Simulation summary

## RhAl (space group Pm-3m), P bound to the Al vacancy, P adjacent to 8 Rh and 6 Al, including the cost of creating the vacancy, PH3 as P source with H2 as by-product, elemental reservoir for the removed Al
r2SCAN results
remark: not checked against measurements
solution energy E_sol excluding zero-point energy: 2.82 eV
E_sol (with ZPE): 2.62 eV

## RuSi (space group Pm-3m), In on Ru's site
r2SCAN results
remark: not checked against measurements; may not be converged with the cell's size
heat of solution of indium (references: bulk In and bulk Ru): 5.62 eV